Computed values

tetragonal Ag4Mg2Ba [I4/mmm] / DFT-PBEsol (remark: doubtful) / index of refraction at 193 nm 0.859
orthorhombic Au2Pd [Fmmm] / DFT-r2SCAN / unit cell dimension a 4.122 Å / cell length b 4.125 Å / c-axis lattice parameter 11.76 Å / density ρ 16.62 g/cc / mean distance to the closest neighbouring atom 2.814 Å
Sr2BaPBi [P4/mmm] / DFT-HSE06 / theoretical lowest direct bandgap 0.234 eV
hexagonal InPdPtPr [P63mc] / MACE-MPA-0 (machine-learned potential) / heat of formation -0.85 eV/atom